We ran MACE-MPA-0 (machine-learned potential) on LaRh₂B₂P (I4/mmm, #139) (remark: without LO-TO splitting) and found that its highest phonon wavenumber at q = 0 (without LO–TO splitting) is 502 cm^-1.
We ran MACE-MPA-0 (machine-learned potential) on CuZn2GaTe4 (I-42m) (+0.8% biaxial strain in the (100) plane) (remark: without LO-TO splitting) and found that its highest phonon wavenumber at q = 0 (without LO–TO splitting) is 184 cm^-1.
When unstrained Bi (rhombohedral, R-3m) is measured, the highest zone-centre phonon is 90 cm⁻¹ (single crystal, 300 K, Raman scattering). We ran PBEsol on α-elemental bismuth (+1.6% biaxial strain parallel to (112̄0), zero out-of-plane strain) (remark: without LO-TO splitting) and found that its highest phonon wavenumber at q = 0 (without LO–TO splitting) is 98 cm^-1.
When magnesium tetraphosphide (MgP₄) (P2₁/c, #14) (external pressure of 10 GPa) is calculated with r²SCAN (remark: without LO-TO splitting), the highest phonon wavenumber at q = 0 (without LO–TO splitting) is 526 cm^-1.
We ran PET-OMAD-S (machine-learned potential) on In2AlBP4 (Amm2) (remark: without LO-TO splitting) and found that its highest phonon wavenumber at q = 0 (without LO–TO splitting) is 608 cm^-1.
We ran PET-MAD-S 1.6 (machine-learned potential) on CdHg₅S₂Se₄ (P1, #1) (biaxial ε∥ = -0.5%, (001) plane) (remark: without LO-TO splitting) and found that its highest phonon wavenumber at q = 0 (without LO–TO splitting) is 259 cm^-1.
When CsCl-type FeV (-3% biaxial strain parallel to (001), zero out-of-plane strain) is calculated with r²SCAN (remark: doubtful; without LO-TO splitting), the highest phonon wavenumber at q = 0 (without LO–TO splitting) is 233 cm^-1.
When CdAlGaSe₃Te (P1, #1) (biaxial ε∥ = -1.5%, (100) plane) is calculated with PBEsol (remark: without LO-TO splitting), the highest phonon wavenumber at q = 0 (without LO–TO splitting) is 360 cm^-1.